BaHfP2O8 (space group P-3m1); LDA+U; electron effective mass: 0.69 m_e
Ga4TeSe2S (space group Pm); HSE06+D3(BJ) (remark: doubtful); electron effective mass: 0.28 m_e
SbAs3S2Se4 (space group Cm); rVV10; electron effective mass: 0.35 m_e
RbInO2 (space group R3m); mBJ; electron effective mass: 0.40 m_e
YSc2AlInN5 (space group Cm); DFT-PBEsol; electron effective mass: 0.41 m_e
Mg2Cd3ZnO6 (space group C2); PBEsol+D3(BJ)+U; electron effective mass: 0.28 m_e
BeHg3S2Se2 (space group Fmm2); r2SCAN+D3(BJ); electron effective mass: 0.07 m_e
Na2Ag2TiSe4 (space group C222); DFT-HSE06; electron effective mass: 0.67 m_e